Simulation summary

Formula  System  Functional  Remark  Hill bulk modulus [GPa]  Hill shear modulus [GPa]
polar orthorhombic (Pca21) ZrO2 with Ca on 6.25% of the cation sites and Nb on 12.5% of the cation sites  stress-free, one quasi-random Zr26Nb4Ca2O64 cell  DFT-HSE06  not checked against measurements  182  95
polar o-ZrO2 with 12.5% of the cations replaced by Eu and 3.12% of the O sites left vacant as compensation  0 GPa, Zr28Eu4O62 quasirandom supercell, single configuration  r2SCAN+rVV10  not checked against measurements; a more distorted form of the stress-free polar phase is lower  205  88
tetragonal (P42/nmc) Hf0.75Zr0.25O2 with Ga on 12.5% of the cation sites and compensating vacancies on 3.12% of the O sites  stress-free, one quasi-random Hf21Zr7Ga4O62 cell  r2SCAN+rVV10  not checked against measurements; the tetragonal cell is distorted, and is tetragonal only on average  210  84
polar orthorhombic (Pca21) HfO2 with Sc on 6.25% of the cation sites and H on 3.12% of the anion sites  stress-free, one quasi-random Hf30Sc2O62H2 cell  r2SCAN+rVV10  not checked against measurements  223  116
Sc,Cl-codoped polar orthorhombic ZrO2 (Pca2₁) with Sc on 6.25% of cation sites and Cl on 3.12% of anion sites  0 GPa, Zr30Sc2O62Cl2 quasirandom supercell, single configuration  DFT (LDA)  not checked against measurements  209  103
polar orthorhombic (Pca21) ZrO2 with La on 12.5% of the cation sites and W on 6.25% of the cation sites  0 GPa, Zr26La4W2O64 quasirandom supercell, single configuration  DFT (LDA)  not checked against measurements  193  78
monoclinic (P21/c) ZrO2 with Si on 3.12% of the cation sites and Sn on 3.12% of the cation sites  stress-free, one quasi-random Zr30SiSnO64 cell  r2SCAN+rVV10  not checked against measurements  206  85
12.5 cat.% Y + 6.25 cat.% Si co-doped tetragonal ZrO2 (P42/nmc) with compensating O vacancies on 3.12% of O sites  0 GPa, Zr26Y4Si2O62 quasirandom supercell, single configuration  r2SCAN+rVV10  not checked against measurements; the tetragonal cell is distorted, and is tetragonal only on average  182  37